compound  symmetry  theory  bulk modulus B_0 [GPa]
Ca1 Mn1 Se2  R-3m  r2SCAN+rVV10  63